Compound; System; Functional; Remark; Bader charge of the attacked Sr [e]; Bader charge of the leaving O [e]
glassy SrTiO₃; reaction Sr-O + H2 → Sr-H + H-O of one molecule with one Sr-O bond, at one 2.54 Å bond picked for a low transition state, with the attacked Sr bonded to 7 O, and the leaving O to 1 Ti and 3 Sr at angles of 100°, 104° and 146° to the bond, before the molecule comes; r2SCAN+rVV10; a learned potential made the glass; 1.62; -1.28